Q: What does Hartree-Fock give for NiO2 (P63mc)?
A: The calculated lowest direct bandgap is 11.71 eV.

Q: What does r2SCAN0 give for Cd2Sn3O8 (No. 12)?
A: The calculated lowest direct bandgap is 4.183 eV.